Si dangling bond (backed by three N) with the Si replaced by Sb, near the interface of Si3N4 on the polar faces of Al0.25Ga0.75N, 5.1 Å inside the a-Si3N4 layer, measured from interface 2 with the N-face (000-1) of Al0.25Ga0.75N by HISS (remark: one site in one model; involves a charge at which the stack's own anions bond to each other; its depth differs with its charge; the same calculation in HSE06 missed its lab check) -> (+2/0) charge transition level above the VBM of Al0.25Ga0.75N 1.69 eV